DFT results

* 6R-tantalum diselenide, I<sub>Se</sub> center (site 3 of 4), substituted fraction x = 1/16: HSE06+D3(BJ) density of states within about 0.4 eV of the Fermi energy 0.360 states/eV per atom
* RuRh<sub>2</sub>NiAl<sub>4</sub> (Amm2), neutral V<sub>Al</sub> center (site 1 of 2), 32 atoms per supercell: r²SCAN density of states within about 0.4 eV of the Fermi energy 0.205 states/eV per atom
* Cu<sub>6</sub>Zn<sub>5</sub>Al (Cmmm): HSE06 density of states within about 0.4 eV of the Fermi energy 0.192 states/eV per atom
* Ti2MnSe4S2 (C2/m): r²SCAN+rVV10 density of states within about 0.4 eV of the Fermi energy 0.243 states/eV per atom, DOS spin polarization near E<sub>F</sub> 30.20 %, maximum local spin moment 3.178 μ_B, alloy formation enthalpy from the C2/m parent compounds Ti<sub>2</sub>MnSe<sub>6</sub> and Ti<sub>2</sub>MnS<sub>6</sub> -1.666 meV atom⁻¹
* NbMoSeTe<sub>3</sub> (P3m1), Sb<sub>Nb</sub> center, substituted fraction x = 1/4: LDA density of states within about 0.4 eV of the Fermi energy 0.383 states/eV per atom, cell spin magnetic moment 0.001 μ_B, maximum local spin moment 0.000 μ_B
* L12 CoPt<sub>3</sub>, Ti<sub>Pt</sub> center, substituted fraction x = 1/24: rMS-RPBEl (remark: doubtful: the cells may be in different spin or electronic states, so their differences needn't come from the stated change) density of states within about 0.4 eV of the Fermi energy 0.829 states/eV per atom, DOS spin polarization near E<sub>F</sub> -27.17 %, cell spin magnetic moment 20.9 μ_B, maximum local spin moment 2.204 μ_B
* MnFe<sub>5</sub>PtPd (Amm2), Ni<sub>Pt</sub> center, substituted fraction x = 1/4: GGA-PBEsol density of states within about 0.4 eV of the Fermi energy 0.966 states/eV per atom, DOS spin polarization near E<sub>F</sub> -28.13 %, cell spin magnetic moment 70.3 μ_B, maximum local spin moment 3.235 μ_B
* SrTi4O8 (R-3m): HSE06 density of states within about 0.4 eV of the Fermi energy 0.292 states/eV per atom
* HfPd<sub>3</sub>Ga<sub>2</sub> (P-3m1), Cu<sub>Pd</sub> center (next to 7 Ga, 1 Hf and 6 Pd), substituted fraction x = 1/18: HSEsol density of states within about 0.4 eV of the Fermi energy 0.350 states/eV per atom
* TiMoCN (P63mc), S substituting for N, 1 in 8: LDA density of states within about 0.4 eV of the Fermi energy 0.708 states/eV per atom, cell spin magnetic moment 0.006 μ_B, maximum local spin moment 0.001 μ_B
* ZnNbF6 (Immm): GGA-PBEsol (remark: doubtful: the average over energy may be far from the value at the Fermi level itself, and can even change the other way) density of states within about 0.4 eV of the Fermi energy 1.017 states/eV per atom
* VMoGe<sub>4</sub> (Cmmm): mBEEF density of states within about 0.4 eV of the Fermi energy 0.385 states/eV per atom